{"compound": "TiNi3–4H-SiC(0001) interface", "method": "r2SCAN", "interface energy [J/m2]": 1.41}
{"compound": "ZrRu2 on GaN(000-1)", "method": "r2SCAN", "interface energy [J/m2]": 0.99}
{"compound": "ZrRu–F-terminated diamond(111) interface", "method": "r2SCAN", "interface energy [J/m2]": -4.27}
{"compound": "Sc3In–ZnO(000-1) interface", "method": "r2SCAN", "interface energy [J/m2]": -7.76}